With MS1, we obtain for TiNi4 (I4/m) an electronic density of states near the Fermi level (within about 0.2 eV) of 1.275 states/eV per atom.
Calculations on the H_O defect in AgNCO (P2₁/m) (1 in every 8 substituted) with rVV10 yield a total spin magnetic moment of the cell of 1 Bohr magnetons and a largest on-site spin moment of 0.119 Bohr magnetons.
With DFT-PBEsol, we obtain for BaAg4Zn (P-6m2) a volume of 21 Å3/atom.
Calculations on the NiIr₂O₆ (001) surface (P4₂/mnm) (film thickness 18.5 Å) with DFT-PBEsol yield a surface energy per unit area of 3.0 J m-2.
With WC, we obtain for the Sc₂Y₃ (112̄0) surface (R3̄m) (film thickness 6.8 Å) an electronic density of states near the Fermi level (within about 0.2 eV) of 2.204 states/eV per atom.
Calculations on the Ir_Si defect (site 1 of 3) in HP2-SiS₂ (1 in every 12 substituted) with OFR2 (remark: doubtful: it includes the strain energy of another functional's geometry) yield a ΔE_sub of 3.1 eV.
Calculations on the (110) surface of CuAsTe3 (Cmc21) (12.4 Å film) with HISS yield an EA of 4.2 eV.
With DFT-PBEsol, we obtain for the Pb_Hf defect (site 1 of 2) in Nb₃TaHf₂N₆ (P3m1) (1 in every 8 substituted) a ΔE_sub of 7.2 eV.
Calculations on a (101)-oriented slab of PtTe (ca. 14 Å thick, outermost tellurium exchanged for oxygen) with DFT (LDA) (remark: doubtful) yield a work function φ of 5.7 eV.
Calculations on the Sn_In defect (site 1 of 3) in Al₃GaIn₃P₇ (R3m) (1 in every 9 substituted) with DFT-PBEsol (remark: doubtful: it relaxed to a cell whose proportions differ from the given one's by over 8%) yield a ΔE_sub of 1.2 eV.
With DFT-r2SCAN, we obtain for the Sr₃SeTe₂ (010) surface (Immm) (film thickness 13.0 Å) a surface energy per unit area of 0.3 J m-2.
Calculations on the neutral Mn_Ge defect in inverse Heusler CoMn₂Ge (F4̄3m) (supercell of 32 atoms) with DFT-PBEsol (remark: doubtful) yield an average nearest-neighbor outward relaxation at the defect site of -0.049 angstrom and a largest atomic shift in the host crystal of 0.101 angstrom.